Calculated properties

Calculations on ZrSn2S5Se in P3m1 (+1.6% biaxial strain in the (0001) plane) with HSE06+D3(BJ) (remark: without LO-TO splitting) yield an ω_max(Γ) of 358 cm-1. Calculations on BaSrZn2Ge2 in P-3m1 with MACE-MPA-0 (machine-learned potential) (remark: without LO-TO splitting) yield an ω_max(Γ) of 164 cm-1. With EAM (force field), we obtain for Cu₃Ti in Fm3̄m, no. 225 (remark: without LO-TO splitting) an ω_max(Γ) of 262 cm-1. Calculations on Tl2Te5 in I4/m with DFT (PBEsol) (remark: without LO-TO splitting) yield an ω_max(Γ) of 151 cm-1. With DFT (r2SCAN), we obtain for Cd₃Zn₂Te₅ in R3m, no. 160 (-1.5% uniaxial strain parallel to [112̄0]) (remark: without LO-TO splitting) an ω_max(Γ) of 186 cm-1. Calculations on Zr2CuAs4 in P-4m2 with DFT (r2SCAN) (remark: without LO-TO splitting) yield an ω_max(Γ) of 229 cm-1. Calculations on SrV2O6 in C2/m (at 2 GPa) with DFT (PBEsol) (remark: without LO-TO splitting) yield an ω_max(Γ) of 905 cm-1. With PET-OMat-S (machine-learned potential), we obtain for Al₅P₃Sb₂ in R3m, no. 160 (remark: without LO-TO splitting) an ω_max(Γ) of 428 cm-1.